{"compound": "KCuSeBr₆", "space_group": "C2", "method": "r2SCAN+rVV10 shifted to the HSE06 gap", "long-wavelength index of refraction": 2.50, "high-frequency dielectric constant": 6.24, "n at 589 nm": 3.26, "optical anisotropy Δn in the long-wavelength limit": 0.297, "birefringence Δn at 589 nm": 1.093, "threshold energy for direct absorption of 1 per micrometer [eV]": 1.92}
{"compound": "thallium iron plutonium oxide (Tl₂FePu₃O₁₂)", "space_group": "C2/m", "method": "r2SCAN shifted to the HSE06 gap", "long-wavelength index of refraction": 2.41, "high-frequency dielectric constant": 5.79, "n at 589 nm": 2.97, "optical anisotropy Δn in the long-wavelength limit": 0.178, "birefringence Δn at 589 nm": 0.762, "threshold energy for direct absorption of 1 per micrometer [eV]": 2.12}
{"compound": "intermetallic SrHg₂In₂", "space_group": "I4/mmm", "method": "r2SCAN", "electronic DOS at the Fermi energy [per eV per atom]": 0.38}
{"compound": "potassium copper palladium fluoride (K₂CuPdF₆)", "space_group": "I4/mmm", "method": "r2SCAN+U", "formation energy from the elements [eV atom⁻¹]": -2.26}
{"compound": "intermetallic NbIr₃In₂", "space_group": "P4/mmm", "method": "r2SCAN", "electronic DOS at the Fermi energy [per eV per atom]": 0.51}
{"compound": "intermetallic Ca₂Pd₄InSn", "space_group": "P-3m1", "method": "r2SCAN", "mean atomic volume [Å³/atom]": 20.7}
{"compound": "BaSm2Te4", "space_group": "Pnma", "method": "r2SCAN+rVV10 shifted to the HSE06 gap", "long-wavelength index of refraction": 2.78, "high-frequency dielectric constant": 7.73, "n at 589 nm": 3.28, "optical anisotropy Δn in the long-wavelength limit": 0.073, "birefringence Δn at 589 nm": 0.210, "threshold energy for direct absorption of 1 per micrometer [eV]": 2.01}
{"compound": "strontium bismuth rhodium oxide (SrBiRhO₆)", "space_group": "P-31c", "method": "r2SCAN", "magnitude of the O quadrupole coupling constant [MHz]": 5.11, "highest nuclear quadrupole resonance frequency of oxygen [MHz]": 1.39}
{"compound": "LaAg3Ti4O12", "space_group": "Im-3", "method": "r2SCAN", "mean Bader charge on silver atoms [e]": 0.93, "mean Bader charge on lanthanum atoms [e]": 2.15, "mean Bader charge on titanium atoms [e]": 2.34, "mean Bader charge on oxygen atoms [e]": -1.19}
{"compound": "barium palladium scandium oxide (Ba₂PdScO₆)", "space_group": "Fm-3m", "method": "r2SCAN", "electron occupation of the 5p subshell per barium atom": 5.9, "centroid of the occupied Ba 5p PDOS (E_F = 0) [eV]": -10.24, "electron occupation of the 4d subshell per palladium atom": 7.7, "centroid of the occupied Pd 4d PDOS (E_F = 0) [eV]": -4.37, "electron occupation of the 3d subshell per scandium atom": 1.3, "centroid of the occupied Sc 3d PDOS (E_F = 0) [eV]": -2.60}
{"compound": "barium neodymium manganese oxide (Ba₄NdMn₃O₁₂)", "space_group": "R-3m", "method": "r2SCAN+U", "ρλ along the worst axis [×10⁻¹⁶ Ω m²]": 90.7, "transport spin polarization [%]": 24}
{"compound": "MnRhTiSe4", "space_group": "Cm", "method": "r2SCAN", "electronic DOS at the Fermi energy [per eV per atom]": 0.30}